DFT results

## Cs1 N20 Si8 Ta8 in No. 187
r²SCAN+rVV10 results
modulus of elasticity in shear: 55 GPa
Young's modulus E: 142 GPa

## Ca6FeCrN6 in Amm2, interstitial He
DFT (r2SCAN) results
binding energy of an extra helium atom to the host lattice: -0.98 eV
volume change on inserting one He atom: 4.9 Å3
He-induced change in net cell magnetic moment (one atom added): 0.00 Bohr magnetons